Computed values

Calculations on TiN: the TiN(001) surface with 1 N, 1 O and 2 H added, structure bcee9a with our DFT code (PBEsol) yield an energy relative to the starting structure of 1.94 eV.
Calculations on hydrogen in palladium with a vacancy concentration of 1000 ppm at 150 °C with VASP (PBEsol) yield a diffusion barrier of 0.318 eV, a binding energy at the trapping site of 0.182 eV and a log10 of the apparent diffusion coefficient in m²/s of -10.56.
Calculations on the (10-10) surface of Ta6C2N (P-31m) with r²SCAN yield a work function φ of 3.34 eV.
With r²SCAN, we obtain for cubic CaPd6Sn (Fm-3m, no. 225) a ΔHf of -0.53 eV atom⁻¹.
Calculations on AlSi3C4 (P-43m) with r²SCAN yield an atomic volume of 10.8 Å^3/atom.
With r2SCAN+rVV10, we obtain for hexagonal Y3Ni4I (P-6m2, no. 187) an atomic volume of 20.6 Å^3/atom.
With r²SCAN, we obtain for monoclinic ThSn(PO4)2 (P21, no. 4) (spin polarisation off) an atomic volume of 13.1 Å^3/atom.
With HSE06, we obtain for cubic CaSc2O4 (Fd-3m, no. 227) a calculated electronic band gap of 5.57 eV.
Calculations on Ba4Zn2SiSb3 (Cm) with PBEsol yield an atomic volume of 33.4 Å^3/atom.
With r²SCAN, we obtain for reidite (ZrSiO4) a ΔHf of -3.35 eV atom⁻¹. Experiment gives ZrSiO4 (α, I41/amd) a formation enthalpy of -2031.2 kJ/mol (298 K).
Calculations on hexagonal CrFeP2 (P63/mmc, no. 194) with r²SCAN yield a calculated electronic band gap of 0.00 eV.
Calculations on a H interstitial in trigonal MoAlSi (P3212, no. 153) with r²SCAN yield an E_bind (single H interstitial) of -0.26 eV, a volume change on inserting one H atom of 2.5 Å^3 and a M_tot(host cell + one H atom) − M_tot(host cell) of 0.00 μB.